First-principles data

Rh(CH3C(O)CHC(CH2)O)(C2H4)2 adsorbed on Rh(100) by rev-vdW-DF2 (remark: some starts fell apart, so it may be short-lived) -> shortest adsorbate-surface Rh-Rh bond length 2.54 Å, minimum adsorbate–surface C–Rh distance 2.12 Å, minimum adsorbate–surface H–Rh distance 1.82 Å, minimum adsorbate–surface O–Rh distance 2.13 Å, carbon–hydrogen bond length in the adsorbate 1.18 Å, length of the longest Rh-C bond within the adsorbed species 2.19 Å
individual cobalt atom adsorbed on Cu(111) with 1/4 ML of cobalt embedded in the first atomic layer by r²SCAN+rVV10 (remark: this method missed its lab check on metal adatoms; the added element's arrangement is assumed) -> energy change on adsorbing an isolated atom on the surface (negative if bound) -3.400 eV
bare α-Al2O3(0001), band of the antisymmetric Si-C stretch of CH3 bonded to Si (mixed with the rock of CH3 bonded to Si; 2 modes per cell) at the reacting site after the step SiMe3(NMe2) → SiMe3* + NMe2*, 1.4 nm² cell by rev-vdW-DF2 (remark: such values missed their lab check in r2SCAN+rVV10; other bonds also changed, which the equation doesn't show; the product may have lower forms) -> ω_harm (intensity-weighted mean) 666 1/cm
hexagonal 2H-MoTe2 (P63/mmc) with Mo sites 4.17% occupied by Ta (5.4×10²⁰ dopants/cm³), bulk layered crystal, periodic array of neutral dopants, at the undoped r2SCAN+rVV10 lattice, no spin-orbit coupling by HSE06 on r²SCAN+rVV10 geometries (remark: not checked against measurements) -> number of free holes per dopant atom 1, computed band gap E_g of the undoped host 1.180 eV
amorphous gallium zinc oxide with an atomic Ga:Zn ratio of 5:1, O atom (bonded to 2 Ga; 3.69 Å from the defect) at an O vacancy holding one H (charge +1; as H on metal; the missing O was bonded to 3 Ga; nearest metals Ga at 1.8 Å, Ga at 2.3 Å, Ga at 3.1 Å, Zn at 3.1 Å and Ga at 3.5 Å) by LAK on r²SCAN geometries (remark: such values missed their lab check; a learned potential made the glass) -> ¹⁷O NMR quadrupolar coupling parameter C_Q -5.10 MHz
the gas-phase protolysis Sc(MeCp)3 + HCOOH → Sc(HCOO)(MeCp)2 + MeCpH, MeCpH: 1-methylcyclopentadiene by ωB97X-D3(BJ) -> reaction entropy ΔS_r (298 K, 1 bar) 10.7 J/(mol K), zero-point energy correction to the reaction enthalpy -1.1 kJ mol⁻¹
reaction CoCp(CO)2* → Co(cyclo[CCHCHCHCH])(CO)2* + H* on Co/Si-terminated CoSi(100) precovered with 5.1 CH3 per nm², 1.56 nm² cell by harmonic transition-state theory on RPBE//rev-vdW-DF2 (remark: may be too fast, as any rise to the separated fragments isn't counted; the reactant is unbound in this method, so this means little) -> log10 of the forward rate constant in s⁻¹ at 200 °C 9.4, log10 of the forward rate constant in s⁻¹ at 300 °C 10.0, log10 of the forward rate constant in s⁻¹ at 400 °C 10.4
intermediate no. 3 in the aqueous reaction of the HF2⁻ anion that cleaves the Si-N bond of SiF3-N(SiH3)2, a silicon-nitride cluster model, 4 further explicit waters, etchant at 1 mol/L, associative path; at this point: adduct by B3LYP-D4/C-PCM -> internuclear distance of the scissile Si–N bond to the leaving group 2.002 Å